PBE+D3(BJ) gives Ti2Se2STe (space group #156) (under 8 GPa pressure) an electronic density of states at the Fermi level N(E_F) of 0.787 states/eV per atom.
AM05 predicts that Ti6BSi2 (space group #189) has an electronic density of states at the Fermi level N(E_F) of 0.606 states/eV per atom.
PW91 gives hcp Al (space group #194) an electronic density of states at the Fermi level N(E_F) of 0.419 states/eV per atom.
PBE+U gives Pb2BiNbO6 (space group P4/mmm) an electronic density of states at the Fermi level N(E_F) of 0.195 states/eV per atom.
r2SCAN gives TiV3O6 (space group R3) (+1% biaxial strain in the (0001) plane, other dimensions held) an electronic density of states at the Fermi level N(E_F) of 0.644 states/eV per atom, a degree of spin polarisation around E_F of -2.51 % and a largest on-site spin moment of 1.584 μ_B.
r2SCAN gives Ba2HfNbO6 (space group #123) an electronic density of states at the Fermi level N(E_F) of 0.259 states/eV per atom.
PBEsol gives Ba2CuTe3 (space group #174) an electronic density of states at the Fermi level N(E_F) of 1.345 states/eV per atom.
PBE+D3(BJ) predicts that TaSnSe4 (space group P2/m) (+4.5% uniaxial strain along [001]) has an electronic density of states at the Fermi level N(E_F) of 0.509 states/eV per atom, an energy relative to the unstrained structure of 13.15 meV per atom and a uniaxial stress (+ tensile, − compressive) of 3.778 GPa.